Crystal	Space group	System	Theory	Result	experiment
magnesium indium selenide	Imma	-	HSE06+D3	theoretical E_gap 1.14 eV	-
HfO2: polar orthorhombic HfO2 with 1 N, 1 Ti and 1 H added, and 1 Hf and 2 O removed, in charge state +2, structure e2bfd4	-	-	r2SCAN	total energy change from the initial state -0.85 eV	-
BP (2H polytype, 9 µm layer, dopant conc. 2E+15 cm⁻³)	-	-	VASP (mBJ)	V_BD 705 V; peak electric field at breakdown 0.965 MV/cm; electric field for an electron ionisation coefficient of 10⁴ cm⁻¹ 1.18 MV/cm; electron drift speed at breakdown 0.991 10⁷ cm/s	-
Pt/Pd(111) (ε = −2%)	-	-	RPBE	lowest energy of exchange with the subsurface layer 0.00 eV; offset of OH above the linear scaling relation 0.25 eV	-
Ni4As3Te2	R3m	-	r2SCAN	minimum plasma frequency over all directions 1.49 eV; largest plasma energy ħω_p along any direction 5.17 eV; root-mean-square Fermi speed ⟨v_F²⟩^(1/2) 5.10 10⁵ m/s; ρλ 14.3 10⁻¹⁶ Ω m²; resistivity–mean free path product along the most favorable axis 10.2 10⁻¹⁶ Ω m²; resistivity × electron MFP, worst axis 80.9 10⁻¹⁶ Ω m²	-
Sr in Ga30In6N36	-	-	HSE06 multiphonon capture (equal parabolas, linear coupling) plus radiative capture	log10(h⁺ capture coeff.) -6.53 cm³/s	-
Ac2AsRuSi	P4/nmm	(001) slab	r2SCAN	surface energy per unit area 0.46 J/m2	-
ZrGe2N4	R-3m	-	r2SCAN+rVV10	enthalpy of formation -0.68 eV per atom	-
lithium aluminate	C2/c	-	r2SCAN	enthalpy of formation -2.95 eV per atom	LiAlO2 (γ, P41212): formation enthalpy -1188.7 kJ/mol (298.15 K, solution calorimetry)
Gd2Ni2Al	Immm	-	r2SCAN	theoretical density 8.05 g/cc; energy above the convex hull of competing phases -12 meV per atom; cohesive energy of the solid 4.65 eV per atom; density of states at the Fermi level 0.71 per eV per atom	-
LaCuS2 (lanthanum copper sulfide)	R-3m	-	r2SCAN+rVV10	theoretical density 3.79 g/cc; energy above the convex hull of competing phases 212 meV per atom; cohesive energy of the solid 5.13 eV per atom	LaCuS2 (monoclinic, P21/c): density 5.29 g/cm³ (single crystal, directly measured density)
AsCaI3Th	P21/m	-	r2SCAN+rVV10	theoretical density 5.55 g/cc; energy above the convex hull of competing phases 111 meV per atom; cohesive energy of the solid 4.23 eV per atom	-
ordered Na0.5Li0.5HfGe	P-4m2	-	PBE	average volume per atom 19.0 Å^3/atom	-
PuCoSb2	P4/nmm	-	r2SCAN	enthalpy of formation -0.54 eV per atom	-
Ti-Re compound TiRe	Pm-3m	-	PBE	enthalpy of formation -0.38 eV per atom	-
HfSnGeO6	P312	-	r2SCAN	enthalpy of formation -2.42 eV per atom	-